First-principles data

Formula; Space group; Theory; Result
NaI3O8; P-4, #81; DFT (r2SCAN); "nearest neighbours (I–O) 1.79 Å; nearest neighbours (Na–O) 2.33 Å"
PtY6Te3Se2; C2/m, #12; hybrid DFT (HSE06); computed band gap 0.00 eV